Simulation summary

Q: What does r2SCAN+rVV10 give for CrZn$_4$(110) (space group I4/m) (thickness t = 12.6 Å)?
A: The density of states within about 0.2 eV of the Fermi energy is 0.296 states/eV per atom, the near-E$_F$ spin polarization is -14.26 % and the largest local spin magnetic moment μ$_{spin}$ is 3.681 μ_B.

Task: estimate the DFT (PBEsol) result for RhCu (space group I41/amd).
Answer: density of states within about 0.2 eV of the Fermi energy 1.346 states/eV per atom, average Fermi velocity 2.262 10⁵ m/s, Voigt–Reuss–Hill shear modulus 81.49 GPa, E$_{Hill}$ 218.3 GPa, c$_{11}$ 283.7 GPa and c$_{12}$ 199.3 GPa

Q: What does rVV10 give for AsP (space group C2/m)?
A: The density of states within about 0.2 eV of the Fermi energy is 0.175 states/eV per atom and the average Fermi velocity is 6.105 10⁵ m/s.

Task: estimate the r2SCAN meta-GGA result for CuSe$_2$(10-10) (space group P6$_3$/mmc) (thickness t = 9.8 Å).
Answer: density of states within about 0.2 eV of the Fermi energy 0.543 states/eV per atom

Q: What does HSE06 hybrid DFT give for BaPtGa$_3$ (space group I4mm)?
A: The density of states within about 0.2 eV of the Fermi energy is 0.410 states/eV per atom.

Task: estimate the r2SCAN+SOC result for MgSc$_5$Ir$_4$ (space group P4/mmm).
Answer: density of states within about 0.2 eV of the Fermi energy 0.307 states/eV per atom

Task: estimate the BEEF-vdW result for RhCo(101) (space group P4/mmm) (thickness t = 10.5 Å).
Answer: density of states within about 0.2 eV of the Fermi energy 1.426 states/eV per atom, near-E$_F$ spin polarization -41.22 % and largest local spin magnetic moment μ$_{spin}$ 1.997 μ_B

Q: What does HSE06 hybrid DFT give for Fe$_4$Co$_3$(0001) (space group R-3m) (thickness t = 17.0 Å) (remark: doubtful)?
A: The density of states within about 0.2 eV of the Fermi energy is 0.262 states/eV per atom and the near-E$_F$ spin polarization is -10.81 %.

Task: estimate the TM result for YHg$_3$(10-10) (space group P6$_3$/mmc) (thickness t = 11.3 Å).
Answer: density of states within about 0.2 eV of the Fermi energy 0.677 states/eV per atom

Q: What does HSE12s give for NpAs$_2$ (space group P4/nmm)?
A: The density of states within about 0.2 eV of the Fermi energy is 0.268 states/eV per atom, the near-E$_F$ spin polarization is 12.58 % and the largest local spin magnetic moment μ$_{spin}$ is 2.968 μ_B.
In experiments on it, the ordered moment is 1.45 μB (single crystal, for Np, ferromagnetic phase below 18 K, moments along c, neutron diffraction).

Q: What does DFT-LDA give for CoPt$_5$(010) (space group Cmmm) (thickness t = 17.4 Å)?
A: The density of states within about 0.2 eV of the Fermi energy is 1.484 states/eV per atom, the near-E$_F$ spin polarization is -29.02 % and the largest local spin magnetic moment μ$_{spin}$ is 2.019 μ_B.

Q: What does optB88-vdW give for the (110) surface of BaSr2Zn (space group P4/mmm) (8.4 Å film) (remark: doubtful)?
A: The density of states within about 0.2 eV of the Fermi energy is 0.982 states/eV per atom.

Task: estimate the r2SCAN meta-GGA result for Zr$_2$Co$_2$Al (space group Immm).
Answer: density of states within about 0.2 eV of the Fermi energy 0.856 states/eV per atom

Task: estimate the DFT (PBEsol) result for the (100) surface of Hf2RuSi2 (space group P4/mbm) (18.8 Å film).
Answer: density of states within about 0.2 eV of the Fermi energy 0.498 states/eV per atom

Task: estimate the HSE06 hybrid DFT result for Mn$_5$Ge(100) (space group Cmmm) (thickness t = 3.7 Å).
Answer: density of states within about 0.2 eV of the Fermi energy 0.428 states/eV per atom, near-E$_F$ spin polarization -29.93 % and largest local spin magnetic moment μ$_{spin}$ 3.975 μ_B

Task: estimate the DFT (PBEsol) result for the (110) surface of CaZn3Ge2 (space group C2/m) (7.8 Å film).
Answer: density of states within about 0.2 eV of the Fermi energy 0.236 states/eV per atom